Relaxed structures from a DFT study of these cases:
- an O vacancy with added N near the interface of monoclinic HfO2(001) on amorphous SiO2
- an O vacancy near the interface of monoclinic HfO2(001) on amorphous SiO2

They can include metastable forms and reference structures, such as a clean host or a free molecule. Learned potentials proposed many of the starting structures, and made any amorphous part.

A periodic cell (Hf50NO177Si39, charge +4, net moment 1 μB), relaxed in HSE06:
267
Lattice="11.4649 0 0 0.1224 11.5557 0 0 0 26.6217" pbc="T T T"
O 0.518 4.072 0.047
O 10.46 1.824 0.126
O 2.863 8.651 0.095
O 7.94 8.82 0.104
O 3.404 11.321 0.095
O 1.188 6.745 0.218
O 6.16 4.145 0.318
O 2.776 2.285 0.535
O 9.629 5.284 0.523
O 0.575 9.308 0.498
O 5.442 7.027 0.726
Hf 5.656 11.393 0.672
O 7.431 0.222 0.752
Hf 3.531 6.779 0.869
Hf 9.993 8.994 0.919
Hf 0.772 2.235 1.2
Hf 7.765 4.47 1.238
Hf 4.701 3.205 1.348
Hf 9.135 0.759 1.419
Hf 0.129 5.577 1.543
Hf 2.364 10.11 1.528
Hf 6.813 7.974 1.63
O 1.141 0.307 1.807
O 3.608 4.929 1.767
O 8.278 2.646 1.851
O 10.622 7.341 2.008
O 5.897 9.729 1.954
O 5.46 1.494 2.397
O 0.906 3.774 2.545
O 7.745 6.165 2.465
O 10.098 10.667 2.451
O 3.261 8.381 2.587
O 8.605 8.647 2.714
O 3.867 10.978 2.731
O 10.797 1.742 2.761
O 6.309 4.05 2.835
O 1.642 6.278 2.84
O 3.514 2.878 3.21
O 10.33 5.094 3.233
O 1.215 9.748 3.3
O 8.128 0.507 3.47
O 5.877 7.575 3.48
Hf 7.15 2.3 3.648
Hf 0.177 0.002 3.656
Hf 2.618 4.644 3.667
Hf 9.511 6.918 3.664
Hf 4.806 9.325 3.696
Hf 3.925 1.086 3.95
Hf 8.635 10.178 4.045
Hf 10.875 3.341 4.146
Hf 1.755 7.932 4.11
Hf 6.319 5.697 4.153
O 1.923 0.817 4.39
O 8.861 3.053 4.491
O 4.34 5.383 4.519
O 11.215 7.56 4.571
O 6.631 10.015 4.625
O 5.863 1.287 5.051
O 1.325 3.636 5.113
O 8.223 5.864 5.139
O 10.338 10.625 5.147
O 3.63 8.242 5.187
O 4.252 10.737 5.29
O 11.182 1.449 5.372
O 6.598 3.757 5.393
O 2.074 6.079 5.429
O 8.937 8.311 5.355
O 3.642 2.03 5.9
O 1.329 8.994 5.917
O 10.507 4.307 6.006
O 5.988 6.717 6.067
Hf 6.005 11.161 6.188
Hf 1.642 1.754 6.262
Hf 8.492 3.98 6.321
Hf 10.855 8.571 6.34
Hf 3.931 6.35 6.356
O 8.108 10.585 6.642
Hf 3.057 9.629 6.737
Hf 10.054 0.437 6.837
Hf 5.322 2.808 6.755
Hf 0.796 5.035 6.787
Hf 7.809 7.209 6.754
O 8.822 2.046 7.013
O 2.171 11.443 7.061
O 4.407 4.562 7.183
O 11.339 6.828 7.235
N 7.466 9.604 7.289
O 6.191 1.048 7.684
O 1.682 3.339 7.73
O 10.955 10.214 7.704
O 8.584 5.618 7.765
O 4.045 7.936 7.796
O 4.865 10.408 7.848
O 0.136 1.273 7.94
O 7.066 3.604 8.01
O 9.414 8.151 8.026
O 2.46 5.914 8.06
O 2.056 9.271 8.535
O 4.296 2.433 8.567
O 11.204 4.709 8.638
O 7.408 9.781 8.609
O 9.102 0.171 8.691
O 6.734 7.133 8.666
Hf 7.949 1.836 8.933
Hf 1.17 11.107 8.906
Hf 3.325 4.209 9.011
Hf 5.498 8.661 9.013
Hf 10.266 6.481 9.078
Hf 4.742 0.605 9.309
Hf 0.196 2.904 9.412
Hf 9.584 9.787 9.376
Hf 7.095 5.188 9.467
Hf 2.444 7.503 9.52
O 2.78 0.206 9.686
O 9.643 2.543 9.812
O 5.101 4.903 9.878
O 0.53 7.085 9.981
O 11.359 10.127 10.247
O 6.647 0.798 10.297
O 2.053 3.165 10.338
O 8.961 5.42 10.399
O 4.418 7.728 10.431
O 0.493 0.98 10.535
O 7.343 3.289 10.543
O 5.301 10.178 10.495
O 2.852 5.593 10.681
O 9.73 7.978 10.677
O 4.373 1.599 11.065
O 8.938 10.814 11.082
O 2.159 8.807 11.162
O 11.264 3.852 11.265
O 6.711 6.029 11.515
Hf 2.343 1.186 11.562
Hf 9.233 3.642 11.611
Hf 4.711 5.846 11.722
Hf 7.028 10.577 11.712
Hf 6.153 2.225 11.848
Hf 0.145 8.25 11.785
O 7.329 8.681 11.778
Hf 10.745 11.537 11.85
Hf 3.919 9.417 11.947
Hf 1.559 4.575 12.105
Hf 8.391 7.045 12.303
O 3.127 11.115 12.326
O 4.998 3.833 12.539
O 1.474 6.85 12.622
O 10.938 9.838 12.709
O 9.643 1.657 12.784
O 7.256 0.691 12.928
O 2.553 2.854 12.871
O 4.03 7.649 13.016
O 0.74 0.607 13.083
O 7.644 3.082 13.063
O 9.285 5.017 13.055
O 10.469 7.08 13.126
O 5.526 10.487 13.16
O 3.269 5.358 13.333
O 4.791 1.564 13.602
Si 3.992 3.057 13.612
O 0.396 4.758 13.639
Si 8.289 1.736 13.713
Si 2.721 6.865 13.655
Si 10.539 5.607 13.937
O 8.005 7.184 14.216
O 1.603 9.823 14.241
Si 5.056 0.044 14.32
Si 0.868 11.3 14.464
O 10.818 11.091 15.029
O 3.875 3.455 15.111
O 2.3 7.437 15.095
O 3.955 10.99 15.112
O 8.231 1.715 15.317
O 6.176 0.299 15.416
O 10.348 5.419 15.512
O 8.94 9.239 15.483
Si 1.586 8.829 15.552
O 1.583 0.46 15.652
Si 8.193 7.8 15.711
O 11.49 8.695 15.903
Si 10.338 9.852 15.994
Si 6.909 1.435 16.301
Si 2.911 11.153 16.334
O 6.025 2.793 16.439
O 6.737 7.944 16.352
Si 4.616 3.614 16.541
O 4.749 5.204 16.733
O 2.392 9.649 16.695
O 9.015 6.989 16.864
Si 10.216 5.92 17.058
O 0.126 6.623 17.527
O 10.213 10.384 17.484
O 3.433 0.375 17.562
O 3.571 3.011 17.588
O 4.564 7.746 17.617
O 7.189 0.816 17.75
Si 6.072 8.348 17.765
Si 4.175 6.192 17.9
O 6.322 9.93 17.872
O 2.592 6.047 18.061
O 9.958 4.765 18.192
Si 3.087 1.722 18.418
O 1.509 1.721 18.697
Si 1.18 6.408 18.737
Si 7.02 11.095 18.752
O 6.655 7.68 19.133
Si 10.055 10.619 19.07
O 4.946 5.684 19.22
O 10.737 0.401 19.438
O 8.463 10.707 19.381
Si 10.685 4.416 19.645
O 1.321 7.744 19.612
O 3.975 1.725 19.74
O 0.629 5.211 19.662
Si 0.373 1.502 19.839
O 10.999 2.868 19.924
O 10.741 9.4 19.884
O 5.926 11.368 19.9
Si 6.127 6.433 20.019
O 7.354 5.442 20.304
Si 0.711 8.94 20.481
O 1.797 10.15 20.465
Si 4.807 0.768 20.728
O 9.781 4.883 20.905
O 1.162 1.036 21.201
Si 8.314 5.007 21.526
O 5.451 6.815 21.455
O 5.838 1.678 21.561
Si 2.164 11.267 21.591
O 3.773 11.552 21.596
O 5.232 4.174 21.981
O 0.508 8.502 22.038
O 7.756 3.587 22.139
Si 6.262 2.987 22.369
Si 5.028 5.685 22.527
O 8.278 6.178 22.68
O 1.658 10.641 23.032
O 3.531 5.769 23.078
Si 0.719 9.344 23.391
O 5.968 5.841 23.842
O 6.071 2.489 23.921
Si 7.371 6.589 23.961
O 10.756 9.785 24.008
O 10.106 0.689 24.349
O 7.107 8.155 24.255
O 11.186 2.979 24.424
O 1.713 4.617 24.365
Si 3.22 5.13 24.527
O 8.249 10.423 24.526
O 3.527 1.425 24.595
O 1.328 8.41 24.578
O 10.72 5.499 24.759
Si 9.782 10.76 24.807
Si 4.814 2.416 24.894
O 4.135 3.869 25.009
Si 0.323 4.34 25.043
Si 11.056 1.612 25.21
O 8.126 6.017 25.299
Si 7.259 9.391 25.281
O 1.102 1.116 25.718
O 3.427 6.203 25.671
Si 9.664 6.185 25.751
O 5.936 10.166 25.768
Si 2.748 1.099 25.969
O 10.141 7.685 26.023
Si 1.372 8.22 26.161
O 5.208 1.8 26.382
O 9.935 10.773 26.448

A periodic cell (Hf50NO177Si39, charge +3, net moment 2 μB), relaxed in HSE06:
267
Lattice="11.4649 0 0 0.1224 11.5557 0 0 0 26.6217" pbc="T T T"
O 0.527 4.084 0.05
O 10.483 1.839 0.111
O 2.885 8.656 0.088
O 7.964 8.848 0.123
O 3.442 11.337 0.099
O 1.203 6.748 0.228
O 6.153 4.166 0.328
O 2.787 2.307 0.526
O 9.639 5.303 0.532
O 0.597 9.314 0.509
O 7.445 0.293 0.615
O 5.493 7.066 0.715
Hf 5.687 11.415 0.664
Hf 3.588 6.803 0.884
Hf 10.013 9.017 0.957
Hf 0.781 2.24 1.203
Hf 7.766 4.501 1.24
Hf 9.126 0.778 1.387
Hf 4.704 3.208 1.361
Hf 2.399 10.111 1.532
Hf 0.139 5.589 1.558
Hf 6.846 8.011 1.671
O 1.186 0.318 1.793
O 8.303 2.689 1.841
O 3.632 4.949 1.783
O 10.642 7.357 2.022
O 5.93 9.773 1.97
O 5.465 1.492 2.382
O 10.125 10.701 2.428
O 0.915 3.786 2.543
O 7.757 6.181 2.479
O 3.291 8.371 2.577
O 10.818 1.753 2.745
O 6.321 4.053 2.845
O 8.629 8.671 2.756
O 3.868 10.972 2.764
O 1.647 6.275 2.859
O 3.519 2.871 3.209
O 10.317 5.103 3.225
O 8.089 0.519 3.283
O 1.248 9.74 3.279
O 5.857 7.558 3.468
Hf 7.159 2.303 3.639
Hf 0.327 11.554 3.638
Hf 2.624 4.637 3.675
Hf 9.519 6.955 3.683
Hf 4.836 9.342 3.726
Hf 3.939 1.077 3.983
Hf 10.871 3.353 4.137
Hf 1.779 7.94 4.109
Hf 8.667 10.295 4.108
Hf 6.326 5.704 4.161
O 1.935 0.8 4.412
O 8.864 3.004 4.529
O 4.347 5.37 4.532
O 11.239 7.549 4.585
O 6.664 9.893 4.64
O 5.862 1.309 5.039
O 1.308 3.633 5.109
O 8.226 5.896 5.141
O 10.525 10.531 5.074
O 3.656 8.249 5.18
O 11.162 1.451 5.348
O 4.35 10.753 5.316
O 6.608 3.773 5.413
O 2.082 6.069 5.439
O 8.958 8.342 5.419
O 3.619 2.068 5.897
O 1.379 8.982 5.925
O 8.268 11.353 5.933
O 10.5 4.377 5.963
O 5.989 6.721 6.079
Hf 6.226 11.163 6.177
Hf 1.611 1.75 6.266
Hf 8.501 3.991 6.337
Hf 10.889 8.59 6.331
Hf 3.931 6.339 6.357
Hf 9.933 0.406 6.715
Hf 5.311 2.799 6.744
Hf 3.116 9.659 6.722
Hf 0.779 5.044 6.784
Hf 7.812 7.212 6.761
O 2.206 11.454 7.061
O 8.998 2.21 7.171
O 4.406 4.562 7.2
O 11.347 6.841 7.27
N 7.254 9.449 7.515
O 6.212 1.071 7.695
O 1.667 3.354 7.724
O 10.936 10.243 7.674
O 8.574 5.626 7.778
O 4.018 7.924 7.786
O 0.144 1.272 7.947
O 4.907 10.4 7.88
O 7.045 3.608 8.028
O 9.401 8.155 8.047
O 2.447 5.908 8.074
O 2.061 9.275 8.527
O 8.931 0.07 8.555
O 4.271 2.411 8.556
O 11.152 4.68 8.629
O 6.701 7.102 8.711
O 7.364 9.697 8.73
Hf 7.953 1.84 8.923
Hf 1.162 11.125 8.869
Hf 3.301 4.192 9.005
Hf 5.424 8.608 9.035
Hf 10.244 6.47 9.081
Hf 4.736 0.589 9.285
Hf 9.607 9.796 9.346
Hf 0.168 2.87 9.39
Hf 7.069 5.171 9.475
Hf 2.394 7.504 9.502
O 2.779 0.18 9.694
O 9.647 2.405 9.915
O 5.08 4.871 9.897
O 0.505 7.064 9.999
O 11.353 10.13 10.223
O 6.621 0.768 10.302
O 2.022 3.135 10.326
O 8.938 5.394 10.414
O 4.35 7.684 10.438
O 0.495 0.961 10.537
O 5.278 10.128 10.525
O 7.337 3.266 10.55
O 2.821 5.556 10.684
O 9.716 7.958 10.69
O 8.927 10.827 11.042
O 4.359 1.589 11.06
O 2.122 8.806 11.168
O 11.242 3.853 11.26
Hf 2.338 1.168 11.547
O 6.684 6.025 11.533
Hf 9.219 3.618 11.619
Hf 4.682 5.821 11.721
Hf 7.018 10.558 11.712
Hf 6.138 2.199 11.838
Hf 0.119 8.239 11.791
O 7.349 8.675 11.836
Hf 10.726 11.547 11.831
Hf 3.878 9.41 11.956
Hf 1.535 4.55 12.088
Hf 8.381 7.02 12.307
O 3.115 11.112 12.359
O 4.985 3.812 12.541
O 1.453 6.838 12.622
O 10.912 9.845 12.694
O 9.634 1.639 12.818
O 7.245 0.667 12.933
O 2.537 2.837 12.864
O 4.004 7.645 13.028
O 0.717 0.593 13.083
O 7.622 3.06 13.071
O 9.28 4.987 13.076
O 10.456 7.064 13.143
O 5.516 10.47 13.165
O 3.253 5.344 13.333
O 4.774 1.545 13.607
Si 3.976 3.038 13.604
O 0.396 4.743 13.648
Si 8.269 1.718 13.72
Si 2.7 6.848 13.651
Si 10.536 5.587 13.943
O 8.001 7.147 14.233
O 1.577 9.796 14.236
Si 5.037 0.024 14.316
Si 0.845 11.278 14.451
O 10.802 11.067 15.039
O 3.861 3.441 15.104
O 2.277 7.411 15.098
O 3.942 10.961 15.115
O 8.207 1.7 15.327
O 6.149 0.285 15.425
O 10.351 5.403 15.524
Si 1.565 8.805 15.548
O 8.924 9.219 15.5
O 1.565 0.435 15.642
Si 8.185 7.774 15.716
O 11.471 8.668 15.907
Si 10.325 9.83 16.001
Si 6.886 1.42 16.304
Si 2.891 11.129 16.325
O 6.729 7.927 16.36
O 6.001 2.777 16.452
Si 4.593 3.598 16.535
O 4.732 5.186 16.739
O 2.369 9.627 16.691
O 9.006 6.969 16.878
Si 10.212 5.906 17.064
O 0.119 6.611 17.541
O 10.211 10.361 17.494
O 3.407 0.353 17.557
O 3.54 2.994 17.576
O 4.556 7.733 17.624
O 7.176 0.804 17.754
Si 6.063 8.338 17.767
Si 4.17 6.178 17.907
O 6.305 9.921 17.877
O 2.589 6.034 18.078
O 9.957 4.75 18.202
Si 3.066 1.703 18.408
O 1.49 1.704 18.697
Si 1.175 6.398 18.749
Si 7.01 11.084 18.755
O 6.652 7.678 19.135
Si 10.047 10.602 19.077
O 4.952 5.675 19.224
O 10.72 0.39 19.447
O 8.453 10.689 19.381
O 1.315 7.735 19.62
O 3.964 1.711 19.724
Si 10.682 4.406 19.655
O 0.628 5.198 19.673
Si 0.36 1.488 19.846
O 10.991 2.857 19.934
O 10.736 9.391 19.901
O 5.923 11.363 19.909
Si 6.129 6.432 20.023
O 7.361 5.448 20.308
Si 0.71 8.931 20.492
O 1.795 10.144 20.466
Si 4.8 0.771 20.725
O 9.782 4.88 20.913
O 1.155 1.025 21.204
O 5.824 1.7 21.543
Si 8.315 5.012 21.535
O 5.454 6.826 21.454
Si 2.163 11.259 21.595
O 3.769 11.553 21.593
O 5.233 4.194 21.985
O 0.52 8.491 22.047
O 7.752 3.59 22.135
Si 6.255 2.999 22.368
Si 5.033 5.704 22.538
O 8.284 6.182 22.685
O 1.666 10.63 23.033
O 3.538 5.805 23.083
Si 0.725 9.336 23.403
O 5.98 5.859 23.845
O 6.071 2.492 23.912
Si 7.387 6.6 23.976
O 10.758 9.785 23.994
O 10.135 0.691 24.341
O 7.135 8.165 24.267
O 11.221 2.986 24.417
O 1.714 4.661 24.366
Si 3.224 5.159 24.533
O 8.263 10.432 24.528
O 3.534 1.434 24.59
O 1.334 8.408 24.59
O 10.718 5.505 24.764
Si 9.798 10.765 24.809
Si 4.814 2.432 24.891
O 4.138 3.885 24.971
Si 0.331 4.355 25.051
Si 11.085 1.617 25.205
O 8.14 6.022 25.306
Si 7.279 9.402 25.299
O 1.125 1.11 25.71
O 3.453 6.216 25.683
Si 9.678 6.205 25.767
O 5.942 10.16 25.767
Si 2.768 1.109 25.976
O 10.152 7.704 26.037
Si 1.387 8.22 26.178
O 5.207 1.827 26.376
O 9.962 10.775 26.442

A periodic cell (Hf50NO177Si39, charge +2, net moment 1 μB), relaxed in HSE06:
267
Lattice="11.4649 0 0 0.1224 11.5557 0 0 0 26.6217" pbc="T T T"
O 10.5 1.839 0.116
O 0.536 4.087 0.058
O 2.893 8.657 0.094
O 7.967 8.847 0.122
O 3.462 11.341 0.109
O 1.203 6.75 0.228
O 6.171 4.168 0.336
O 2.799 2.313 0.531
O 9.643 5.307 0.528
O 0.606 9.318 0.517
O 7.46 0.295 0.603
O 5.488 7.068 0.726
Hf 5.703 11.418 0.676
Hf 3.586 6.803 0.915
Hf 10.02 9.019 0.97
Hf 0.794 2.241 1.216
Hf 7.781 4.497 1.258
Hf 9.133 0.784 1.395
Hf 4.728 3.207 1.382
Hf 2.417 10.11 1.547
Hf 0.144 5.593 1.572
Hf 6.849 8.011 1.678
O 1.205 0.322 1.796
O 8.322 2.689 1.843
O 3.648 4.94 1.789
O 10.647 7.358 2.023
O 5.93 9.773 1.962
O 5.479 1.478 2.382
O 10.139 10.703 2.422
O 0.925 3.787 2.549
O 7.761 6.182 2.48
O 3.304 8.37 2.58
O 10.832 1.753 2.748
O 8.637 8.673 2.749
O 3.877 10.967 2.787
O 6.331 4.041 2.854
O 1.67 6.275 2.85
O 3.541 2.866 3.225
O 10.323 5.107 3.224
O 8.104 0.525 3.269
O 1.259 9.739 3.278
O 5.871 7.564 3.475
Hf 0.223 0.001 3.645
Hf 7.166 2.294 3.669
Hf 2.637 4.632 3.688
Hf 9.516 6.962 3.7
Hf 4.854 9.348 3.747
Hf 3.971 1.07 4.013
Hf 10.877 3.357 4.146
Hf 1.79 7.94 4.118
Hf 8.681 10.304 4.112
Hf 6.338 5.705 4.176
O 1.952 0.791 4.423
O 8.872 3.012 4.534
O 4.353 5.373 4.531
O 11.249 7.544 4.581
O 6.684 9.913 4.614
O 5.876 1.324 5.051
O 1.318 3.636 5.11
O 8.23 5.913 5.136
O 10.547 10.542 5.064
O 3.662 8.251 5.181
O 11.175 1.465 5.345
O 4.385 10.743 5.347
O 6.618 3.788 5.42
O 2.091 6.071 5.435
O 8.973 8.357 5.412
O 3.619 2.066 5.905
O 1.384 8.981 5.921
O 8.295 11.392 5.902
O 10.51 4.391 5.958
O 5.983 6.705 6.078
Hf 1.619 1.745 6.274
Hf 8.505 4.026 6.343
Hf 10.891 8.59 6.332
Hf 6.279 11.086 6.254
Hf 3.943 6.338 6.369
Hf 9.936 0.427 6.704
Hf 5.327 2.778 6.737
Hf 3.124 9.659 6.732
Hf 0.789 5.048 6.785
Hf 7.78 7.27 6.803
O 2.191 11.446 7.063
O 9.01 2.241 7.174
O 4.405 4.549 7.194
O 11.361 6.84 7.267
N 7.153 9.379 7.411
O 6.22 1.069 7.701
O 1.67 3.354 7.725
O 10.906 10.252 7.658
O 8.578 5.638 7.791
O 4.031 7.934 7.789
O 0.146 1.275 7.948
O 4.86 10.423 7.914
O 7.041 3.61 8.027
O 9.419 8.146 8.036
O 2.459 5.908 8.069
O 8.933 0.103 8.539
O 2.038 9.267 8.517
O 4.271 2.4 8.552
O 11.155 4.678 8.627
O 6.681 7.046 8.731
O 7.337 9.666 8.738
Hf 7.947 1.849 8.918
Hf 1.137 11.108 8.87
Hf 3.309 4.182 8.996
Hf 5.484 8.635 9.027
Hf 10.244 6.472 9.076
Hf 4.731 0.578 9.286
Hf 9.508 9.807 9.292
Hf 0.165 2.868 9.386
Hf 7.075 5.166 9.473
Hf 2.416 7.511 9.49
O 2.761 0.172 9.699
O 9.647 2.405 9.92
O 5.08 4.852 9.903
O 0.513 7.068 9.981
O 11.292 10.123 10.198
O 6.609 0.781 10.304
O 2.018 3.131 10.324
O 8.941 5.386 10.427
O 4.364 7.687 10.44
O 0.484 0.952 10.531
O 5.266 10.134 10.538
O 7.34 3.259 10.555
O 2.819 5.554 10.673
O 9.697 7.934 10.688
O 8.899 10.829 11.034
O 4.345 1.584 11.068
O 2.112 8.823 11.149
O 11.242 3.851 11.263
Hf 2.326 1.161 11.541
O 6.682 6.02 11.542
Hf 9.217 3.614 11.619
Hf 4.68 5.834 11.701
Hf 7.002 10.552 11.703
Hf 6.129 2.201 11.83
Hf 0.102 8.244 11.754
Hf 10.704 11.529 11.798
O 7.347 8.673 11.867
Hf 3.865 9.413 11.945
Hf 1.536 4.551 12.071
Hf 8.381 7.015 12.293
O 3.104 11.115 12.374
O 4.977 3.812 12.538
O 1.446 6.852 12.597
O 10.905 9.842 12.685
O 9.62 1.626 12.811
O 7.224 0.663 12.933
O 2.526 2.836 12.864
O 3.989 7.664 13.034
O 0.691 0.59 13.072
O 7.611 3.058 13.074
O 9.289 4.973 13.087
O 10.454 7.064 13.133
O 5.505 10.464 13.168
O 3.248 5.356 13.317
O 4.761 1.544 13.617
Si 3.968 3.037 13.593
O 0.412 4.756 13.647
Si 2.685 6.855 13.632
Si 8.256 1.71 13.709
Si 10.545 5.591 13.933
O 8.007 7.133 14.237
O 1.558 9.792 14.231
Si 5.022 0.019 14.309
Si 0.821 11.272 14.434
O 10.784 11.059 15.04
O 3.857 3.457 15.093
O 2.254 7.402 15.088
O 3.93 10.954 15.115
O 8.194 1.689 15.32
O 6.129 0.274 15.429
O 10.368 5.415 15.521
Si 1.545 8.796 15.534
O 8.905 9.216 15.521
O 1.544 0.427 15.63
Si 8.177 7.761 15.712
O 11.452 8.658 15.902
Si 10.313 9.824 16
Si 6.875 1.41 16.293
Si 2.868 11.119 16.311
O 6.721 7.912 16.361
O 5.989 2.767 16.454
Si 4.582 3.591 16.525
O 2.348 9.617 16.683
O 4.729 5.176 16.752
O 8.994 6.957 16.883
Si 10.21 5.906 17.058
O 10.219 10.355 17.498
O 3.379 0.338 17.552
O 3.522 2.982 17.558
O 0.106 6.622 17.556
O 4.546 7.729 17.625
O 7.174 0.797 17.747
Si 6.055 8.332 17.763
Si 4.161 6.174 17.909
O 6.297 9.915 17.877
O 2.579 6.03 18.077
O 9.961 4.742 18.192
Si 3.052 1.693 18.393
O 1.477 1.702 18.695
Si 7.007 11.08 18.748
Si 1.168 6.399 18.752
O 6.64 7.677 19.137
Si 10.045 10.596 19.078
O 4.933 5.679 19.234
O 8.449 10.681 19.376
O 10.71 0.388 19.456
Si 10.677 4.405 19.649
O 1.318 7.733 19.629
O 3.957 1.706 19.705
O 0.623 5.196 19.676
Si 0.353 1.486 19.847
O 10.985 2.856 19.936
O 10.736 9.389 19.907
O 5.925 11.366 19.906
Si 6.116 6.433 20.027
O 7.348 5.446 20.301
Si 0.712 8.932 20.498
O 1.794 10.147 20.464
Si 4.798 0.778 20.713
O 9.772 4.882 20.901
O 1.152 1.026 21.203
O 5.817 1.717 21.525
Si 8.307 5.018 21.529
O 5.45 6.832 21.459
O 3.647 0.004 21.585
Si 2.163 11.261 21.594
O 5.226 4.204 21.993
O 7.746 3.597 22.132
O 0.531 8.492 22.052
Si 6.248 3.006 22.368
Si 5.033 5.715 22.551
O 8.281 6.196 22.667
O 1.674 10.632 23.031
O 3.541 5.824 23.101
Si 0.733 9.338 23.41
O 5.993 5.868 23.846
O 6.073 2.484 23.905
Si 7.398 6.614 23.971
O 10.762 9.79 23.984
O 10.151 0.693 24.345
O 7.141 8.178 24.259
O 11.233 2.986 24.425
O 1.725 4.655 24.373
Si 3.231 5.166 24.55
O 8.274 10.436 24.526
O 3.543 1.439 24.599
O 1.343 8.418 24.597
O 10.733 5.509 24.765
Si 9.808 10.768 24.814
Si 4.824 2.436 24.899
O 4.158 3.894 24.958
Si 0.342 4.356 25.063
Si 11.101 1.616 25.214
O 8.16 6.032 25.287
Si 7.286 9.411 25.303
O 1.141 1.105 25.709
O 3.456 6.214 25.704
Si 9.692 6.213 25.768
O 5.95 10.171 25.761
Si 2.782 1.112 25.989
O 10.162 7.712 26.033
Si 1.394 8.225 26.189
O 5.22 1.836 26.38
O 9.975 10.772 26.44
